andradite (Ca3Fe2Si3O12) by r²SCAN+U → pressure derivative of the band gap 9.8 meV/GPa, calculated derivative of the band gap with respect to ln V -1.52 eV, calculated logarithmic volume derivative of the minimum direct bandgap -1.54 eV, log-log slope of magnetic moment versus volume 0.01, bulk modulus 155 GPa [experiment: bulk modulus = 157 GPa (andradite, garnet, single crystal, 298 K, adiabatic, 96 mol% andradite)]
ZrW2O8 [C2/m] by r²SCAN+rVV10 → pressure derivative of the band gap 38.3 meV/GPa, calculated derivative of the band gap with respect to ln V -0.84 eV, calculated logarithmic volume derivative of the minimum direct bandgap -1.80 eV, bulk modulus 21.8 GPa [experiment: ZrW2O8 (cubic, P213): bulk modulus = 72.5 GPa]
Ba2EuO3Br [P4/nmm] by HSE → calculated band gap E_g 3.41 eV
SrPtAl3 [Pnma] by r²SCAN → average Bader volume per Sr atom 19.4 Å3, average Bader volume per Pt atom 38.9 Å3, average Bader volume per Al atom 14.7 Å3
RbBF4 [Cmcm] by r²SCAN shifted to the HSE06 gap → E_onset (direct absorption, α = 1/μm) 10.56 eV, calculated absorption onset energy minus bandgap 0.79 eV, E_onset (direct absorption, α = 10/μm) 11.09 eV, α at 589 nm (direct transitions only) 0.00 per μm, ideal solar cell efficiency for a 0.5 μm thick absorber with direct absorption only 0.0 %
Y2Cr3O12 [Pba2] by r²SCAN → mean atomic volume 15.2 Å^3/atom
SrMg2Ag2 [I4/mmm] by r²SCAN → volume-normalised absorption cross-section of a small spherical particle in water over 400–700 nm 37 μm²/μm³, volume-normalised absorption cross-section of a small spherical particle in water over 700–1350 nm 2.4 μm²/μm³
ScTc2Be9 [P6_3/mmc] by r²SCAN → D(E_F) 0.22 per eV per atom